According to transition-state theory on HSE06-D3(BJ)//r2SCAN+rVV10, the reaction MoOCl4 → MoOCl3* + Cl* on amorphous InGaZnO4 with 6.9 OH per nm² (1.16 nm² cell, gas at 10 Pa) (remark: r2SCAN+rVV10 missed its lab check on sticking probabilities; a higher saddle may lie on the way; includes a rearrangement of the surface; one patch of a glass that a learned potential made; other bonds change too; the adsorbed molecule has a nearly broken bond; the slab has a lower form) has a Arrhenius activation energy of the reaction from the adsorbed state (250 °C) of 0.43 eV, a log10 of the rate constant of the reaction from the adsorbed state in s⁻¹ (250 °C) of 7.7 and a log10 of the forward rate per site in s⁻¹, ignoring the reverse reaction (250 °C) of 4.2. According to transition-state theory on rev-vdW-DF2//r2SCAN+rVV10, Mo(CO)6 adsorbed on a full inhibitor layer of butanoic acid (bound by nPrCOOH → C4H7O2* + ½ H2; 5.6 per nm²) on clean TiN (100) facet (at a gas pressure of 10 Pa, in a 1.78 nm² simulation cell) (remark: not checked against measurements; with estimated vibrations) has a log10 of the equilibrium fractional coverage by the intact molecule, ignoring reactions (250 °C) of -9.8. According to transition-state theory on rev-vdW-DF2//r2SCAN+rVV10, H2 adsorbed on a full inhibitor layer of pivalic acid (bound by tBuCOOH → C5H9O* + O* + ½ H2; 2.6 per nm²) on bare Mo(110) surface (at a gas pressure of 10 Pa, in a 1.54 nm² simulation cell) (remark: r2SCAN+rVV10 missed its lab check on layers' densities and losses) has a log10 of the equilibrium fractional coverage by the intact molecule, ignoring reactions (250 °C) of -8.0. According to transition-state theory on optB88-vdW//r2SCAN+rVV10, the reaction [C5H6O2]H* + Ru(acac)2(CO)2 → [C5H6O2]Ru(acac)(CO)2* + Hacac (Ru(acac)2(CO)2 = bis(acetylacetonato)dicarbonylruthenium) at a full inhibitor layer of acetylacetone (enol) (bound by Hacac → C5H7O2* + ½ H2; 2.5 per nm²) on bare Ru(0001) (1.57 nm² cell, gas at 10 Pa) (remark: not checked against measurements; an unconfirmed saddle; with estimated vibrations) has a Arrhenius activation energy of the reaction from the adsorbed state (250 °C) of 2.04 eV, a log10 of the rate constant of the reaction from the adsorbed state in s⁻¹ (250 °C) of -6.6, a log10 of the reverse rate constant in s⁻¹ (250 °C) of 5.9 and a log10 of the reaction probability per collision (250 °C) of -17.1. According to transition-state theory on r2SCAN+rVV10, the reaction HfCl4 → HfCl3* + Cl* at a full inhibitor layer of (dimethylamino)trimethylsilane (bound by SiMe3(NMe2) → SiC5H14N* + H*; 2.7 per nm²) on clean (111) face of CoSi2 exposing a Si-Co-Si triple layer (at a gas pressure of 10 Pa, in a 1.10 nm² simulation cell) (remark: not checked against measurements; a surface atom is drawn up, over an unknown barrier; from a constrained structure, not a true saddle; the product can fall back, so it assumes a further step that takes 1 s; the top may be a constrained point on the way into the layer; with estimated vibrations) has a log10 of the net rate per site in s⁻¹, ignoring competing reactions (150 °C) of -15.2, a log10 of the net rate per site in s⁻¹, ignoring competing reactions (250 °C) of -13.0 and a log10 of the net rate per site in s⁻¹, ignoring competing reactions (350 °C) of -12.9. According to ωB97M-V//r2SCAN+rVV10, the reaction [C2H5O]* + MoO2Cl2 → Cl* + [C2H5O]MoO2Cl at a full inhibitor layer of ethanol (bound by EtOH + OH* → C2H5O* + H2O; 3.4 per nm²), less one molecule per cell, on amorphous MoO3 with 4.1 OH per nm² (a model of molybdenum's native oxide) (1.46 nm² cell) (remark: not checked against measurements; one patch of a glass that a learned potential made) has a reaction energy (from the separated reactants to the separated products) of 0.23 eV. At the transition-state theory on optB88-vdW//r2SCAN+rVV10 level, the reaction O-H* + HfCpCl3 → O-HfCl3* + CpH (HfCpCl3 = trichloro(cyclopentadienyl)hafnium) at a full inhibitor layer of acetylacetone (enol) (bound by Hacac + OH* → C5H7O2* + H2O; 3.3 per nm²) on amorphous HfO2 with 6.7 OH per nm² (1.19 nm² cell, gas at 10 Pa) (remark: not checked against measurements; a surface atom is drawn up, over an unknown barrier; an unconfirmed saddle; one patch of a glass that a learned potential made; with estimated vibrations) shows a log10 of the net rate per site in s⁻¹, ignoring competing reactions (150 °C) of -18.0, a log10 of the net rate per site in s⁻¹, ignoring competing reactions (250 °C) of -14.9 and a log10 of the net rate per site in s⁻¹, ignoring competing reactions (350 °C) of -12.8. According to transition-state theory on rev-vdW-DF2//r2SCAN+rVV10, the reaction MoOCl4 → MoCl4* + O* on clean TiC (100) facet (at a gas pressure of 10 Pa, in a 1.21 nm² simulation cell) (remark: this method missed its lab check on sticking probabilities; with estimated vibrations) has a log10 of the rate constant of the reaction from the adsorbed state in s⁻¹ (250 °C) of -3.3. At the r2SCAN+rVV10 level, the reaction CCTBA → Co2(CO)5(C6H10)* + CO* (CCTBA = dicobalt hexacarbonyl tert-butylacetylene) at a full inhibitor layer of aniline (bound by aniline → C6H6N* + ½ H2; 5.4 per nm²), less one molecule per cell, on bare Cu(111) surface (1.48 nm² periodic slab model) (remark: not checked against measurements; a product has no bond to the surface, and might desorb; a surface atom is drawn up, over an unknown barrier) shows a reaction energy (from the separated reactants to the adsorbed products) of 1.22 eV. At the HSE06-D3(BJ)//r2SCAN+rVV10 level, the reaction O-H* + Co(iPr-amd)2 → O-Co(iPr-amd)* + HiPr-amd (Co(iPr-amd)2 = bis(N,N'-diisopropylacetamidinato)cobalt) at a full inhibitor layer of (dimethylamino)trimethylsilane (bound by SiMe3(NMe2) + H* → SiC3H9* + C2H7N; 0.7 per nm²) on SiOCH model surface of methylated a-SiO2 (2.8 Si-CH3/nm², 1.4 OH/nm²) (1.45 nm² periodic slab model) (remark: not checked against measurements; its electronic state is in doubt; one patch of a glass that a learned potential made; the slab may have a lower form) shows a reaction energy (from the separated reactants to the adsorbed products) of -0.44 eV. According to transition-state theory on rev-vdW-DF2//r2SCAN+rVV10, the reaction [C9H21NO3Si]H* + Hf(NMe2)4 → [C9H21NO3Si]Hf(NMe2)3* + HNMe2 (Hf(NMe2)4 = tetrakis(dimethylamido)hafnium) at a full inhibitor layer of (3-aminopropyl)triethoxysilane (bound by APTES → SiC9H22NO3* + H*; 1.7 per nm²), less one molecule per cell, on amorphous Si3N4 film surface with NH2 and NH site densities of 4.3 and 4.3 nm⁻², respectively (at a gas pressure of 10 Pa, in a 1.16 nm² simulation cell) (remark: not checked against measurements; its edge-sharing tetrahedra may be unusually reactive; one patch of a glass that a learned potential made; the slab has a lower form; with estimated vibrations) has a log10 of the rate constant of the reaction from the adsorbed state in s⁻¹ (250 °C) of -0.9. According to transition-state theory on r2SCAN+rVV10 (no better than guessing on published processes), the initial uptake of (1,3-cyclohexadiene)(p-cymene)ruthenium with no inhibitor on clean Ru(0001) surface versus an a-Ta2O5 surface with 4.7 OH groups per nm² (precursor supplied at 10 Pa) (remark: this method missed its lab check on sticking probabilities; first steps on ideal surfaces, not a film's selectivity; one patch of a glass that a learned potential made; the limits are for a further step that takes 1 s or no time; the slab has a lower form; this approach missed its lab check on selectivity; uptake on Ru(0001) may be too high; uptake on Ta2O5 may be too low) has a lower limit of log10 of the uptake rate on Ru(0001) over that on Ta2O5 (150 °C) of 0.0, a lower limit of log10 of the uptake rate on Ru(0001) over that on Ta2O5 (250 °C) of 2.1, a lower limit of log10 of the uptake rate on Ru(0001) over that on Ta2O5 (350 °C) of 2.9, a upper limit of log10 of the uptake rate on Ru(0001) over that on Ta2O5 (150 °C) of 8.9, a upper limit of log10 of the uptake rate on Ru(0001) over that on Ta2O5 (250 °C) of 11.2 and a upper limit of log10 of the uptake rate on Ru(0001) over that on Ta2O5 (350 °C) of 12.7. According to rev-vdW-DF2//r2SCAN+rVV10, MoO2Br2 adsorbed on a full inhibitor layer of butanethiol (bound by BuSH → C4H9S* + ½ H2; 6.1 per nm²), less one molecule per cell, on bare W(110) surface (1.48 nm² periodic slab model) (remark: not checked against measurements; it binds more strongly between the inhibitors; the adsorbed precursor is ionized, so this holds only at about one per cell; the reference layer relaxed to a lower form) has a molecular adsorption energy (negative if bound) of -0.88 eV. According to transition-state theory on r2SCAN+rVV10 (no better than guessing on published processes), the initial uptake of tricarbonyl(2,3-dimethylbutadiene)ruthenium with no inhibitor on bare Ru(0001) versus β-Si3N4(0001) with 6.0 Si-H and 6.0 NH per nm² (precursor at 10 Pa) (remark: this method missed its lab check on sticking probabilities; first steps on ideal surfaces, not a film's selectivity; the limits are for a further step that takes 1 s or no time; this approach missed its lab check on selectivity; uptake on Ru(0001) may be too high) has a lower limit of log10 of the uptake rate on Ru(0001) over that on H-terminated Si3N4 (150 °C) of 22.1, a lower limit of log10 of the uptake rate on Ru(0001) over that on H-terminated Si3N4 (250 °C) of 18.8, a lower limit of log10 of the uptake rate on Ru(0001) over that on H-terminated Si3N4 (350 °C) of 16.6, a upper limit of log10 of the uptake rate on Ru(0001) over that on H-terminated Si3N4 (150 °C) of 25.3, a upper limit of log10 of the uptake rate on Ru(0001) over that on H-terminated Si3N4 (250 °C) of 21.2 and a upper limit of log10 of the uptake rate on Ru(0001) over that on H-terminated Si3N4 (350 °C) of 18.4. According to r2SCAN+rVV10, the reaction Cl* + Si3H8 → SiH3* + SiH2(SiH3)Cl on Si0.5Ge0.5(100)-(2×1) slab with one Cl adsorbed on each atom of the surface dimers (1.22 nm² periodic slab model) (remark: this method missed its lab check on barriers; a lower path may exist; one random arrangement of the alloy) has an activation barrier (from the adsorbed state) of 1.82 eV and a transition-state energy (relative to the separated reactants) of 1.50 eV. At the r2SCAN+rVV10 level, the reaction [C6H6N]* + HfCl4 → Cl* + [C6H6N]HfCl3 at a full inhibitor layer of aniline (bound by aniline → C6H6N* + H*; 2.7 per nm²), less one molecule per cell, on bare amorphous Al2O3 (1.11 nm² cell) (remark: not checked against measurements; from a constrained structure, not a true saddle; one patch of a glass that a learned potential made; the products lie above the transition state) shows a transition-state energy (relative to the separated reactants) of -0.18 eV. According to transition-state theory on r2SCAN+rVV10, the reaction RuH(chd)(CO)2* + H2 → RuH(chd)(CO)(H2)* + CO on Si(100)-(2×1), with one H on each dimer atom, carrying the product of Ru(chd)(CO)3 → Ru(chd)(CO)2* + CO (at a gas pressure of 10 Pa, in a 1.18 nm² simulation cell) (remark: not checked against measurements; an unconfirmed saddle; other bonds change too; the saddle may be that of another motion; with estimated vibrations) has a log10 of the net rate per site in s⁻¹, ignoring competing reactions (150 °C) of -19.7, a log10 of the net rate per site in s⁻¹, ignoring competing reactions (250 °C) of -15.5, a log10 of the net rate per site in s⁻¹, ignoring competing reactions (350 °C) of -12.6 and a log10 of the net rate per site in s⁻¹, ignoring competing reactions (450 °C) of -10.5. At the r2SCAN+rVV10 level, tricarbonyl(trimethylenemethane)ruthenium adsorbed on a full inhibitor layer of (dimethylamino)trimethylsilane (bound by SiMe3(NMe2) + H* → SiC3H9* + C2H7N; 2.3 per nm²) on hydroxylated rutile SnO2(110), with 4.7 terminal OH and 4.7 bridging OH per nm² (1.29 nm² cell) (remark: not checked against measurements; sensitive to the slab's thickness) shows a molecular adsorption energy (negative if bound) of -0.40 eV. At the optB88-vdW//r2SCAN+rVV10 level, the reaction Ru(dmbd)(CO)3 → Ru(dmbd)(CO)2* + CO (Ru(dmbd)(CO)3 = tricarbonyl(2,3-dimethylbutadiene)ruthenium) on OH-terminated hexagonal La2O3(0001) at a coverage of 10.0 OH nm⁻² (1.20 nm² periodic slab model) (remark: not checked against measurements; the slab has a lower form; the surface has many forms, and lower ones may exist) shows a reaction energy (from the separated reactants to the adsorbed products) of -0.25 eV, a reaction energy (from the separated reactants to the separated products) of 0.05 eV and a desorption energy of the gaseous product of 0.30 eV. According to transition-state theory on optB88-vdW//r2SCAN+rVV10, the reaction C5H7O2* + H2O → Hacac + OH* at a full inhibitor layer of acetylacetone (enol) (bound by Hacac + OH* → C5H7O2* + H2O; 2.5 per nm²) on amorphous RuO2 film on Ru(0001) bearing 3.8 OH/nm² (model of the native oxide on Ru) (at a gas pressure of 10 Pa, in a 1.57 nm² simulation cell) (remark: r2SCAN+rVV10 missed its lab check on layers' densities and losses; a higher saddle may lie on the way; a structure isn't fully relaxed; an unconfirmed saddle; its electronic state is in doubt; one patch of a glass that a learned potential made; the loss may only thin the layer; the saddle covers only an earlier part of the step) has a log10 of the net rate per site in s⁻¹, ignoring competing reactions (150 °C) of -1.7, a log10 of the net rate per site in s⁻¹, ignoring competing reactions (250 °C) of -0.5, a log10 of the net rate per site in s⁻¹, ignoring competing reactions (350 °C) of -0.1 and a log10 of the net rate per site in s⁻¹, ignoring competing reactions (450 °C) of 0.1. At the rev-vdW-DF2//r2SCAN+rVV10 level, tetrakis(dimethylamido)hafnium adsorbed on a full inhibitor layer of aniline (bound by aniline + OH* → C6H6N* + H2O; 4.9 per nm²), less one molecule per cell, on hydroxylated wurtzite ZnO(0001), with 5.6 bridging OH per nm² (1.44 nm² cell) (remark: not checked against measurements; the polar slab has an unscreened field) shows a molecular adsorption energy (negative if bound) of -0.62 eV. At the rev-vdW-DF2//r2SCAN+rVV10 level, the reaction O-H* + Mo(MeCp)(CO)2(NO) → O-Mo(CO)2(NO)* + MeCpH (Mo(MeCp)(CO)2(NO) = dicarbonyl(methylcyclopentadienyl)(nitrosyl)molybdenum) on amorphous WO3 slab with a surface OH density of 4.1 per nm², modeling the native oxide on tungsten (1.46 nm² periodic slab model) (remark: r2SCAN+rVV10 missed its lab check on barriers; a lower path may exist; one patch of a glass that a learned potential made) shows an activation barrier (from the adsorbed state) of 0.86 eV and a transition-state energy (relative to the separated reactants) of 0.11 eV. According to transition-state theory on optB88-vdW//r2SCAN+rVV10, H2 adsorbed on amorphous TiO2 with 4.1 OH per nm², functionalized through O-H* + Mo(cht)(CO)3 → O-Mo(CO)3(cht·H)*, cht = cycloheptatriene (at a gas pressure of 10 Pa, in a 1.46 nm² simulation cell) (remark: not checked against measurements; one patch of a glass that a learned potential made) has a log10 of the equilibrium fractional coverage by the intact molecule, ignoring reactions (250 °C) of -8.8. At the transition-state theory on rev-vdW-DF2//r2SCAN+rVV10 level, H2 adsorbed on Cu2O(100) with 5.6 bridging OH/nm² standing in for copper's native oxide, carrying the product of the reaction O-H* + MoF6 → O-MoF5* + HF (at a gas pressure of 10 Pa, in a 1.43 nm² simulation cell) (remark: not checked against measurements; the precursor's own reaction is doubtful) shows a log10 of the equilibrium fractional coverage by the intact molecule, ignoring reactions (250 °C) of -7.8. According to r2SCAN+rVV10, the reaction C4H12NSi* → CH3* + C3H9NSi* at a full inhibitor layer of (dimethylamino)trimethylsilane (bound by SiMe3(NMe2) → SiC4H12N* + CH3*; 1.1 per nm²) on bare W-terminated (0001) WC (0.88 nm² periodic slab model) (remark: this method missed its lab check on layers' densities and losses; the products may lie far above their lowest places) has a reaction energy (to the adsorbed products) of 0.05 eV. At the rev-vdW-DF2//r2SCAN+rVV10 level, the reaction Ru(tmm)(CO)3 → C7H5O3Ru* + H* (by C-H scission; Ru(tmm)(CO)3 = tricarbonyl(trimethylenemethane)ruthenium) at a full inhibitor layer of pyridine (bound by pyridine → C5H4N* + ½ H2; 4.2 per nm²), less one molecule per cell, on bare Pt(111) (1.67 nm² cell) (remark: not checked against measurements; the inhibitors move aside, over an unknown barrier; the top may be a constrained point on the way into the layer) shows a transition-state energy (relative to the separated reactants) of 0.67 eV and a shift of the transition-state energy by the inhibitor (inhibited less uninhibited surface, each at its best site) of 3.00 eV.